Task: estimate the MS2 result for LiMn4O8 (R-3m).
Answer: magnetic moment 0.8 μB per atom